Simulation summary

ordered RhMo0.5W0.5O5 (Pmm2, No. 25) by MACE-MPA-0 (machine-learned potential) (remark: doubtful: the cell and its end members may not have kept one structure) → energy of mixing from RhMoO5 and RhWO5 in the Pmma structure -3.028 meV/atom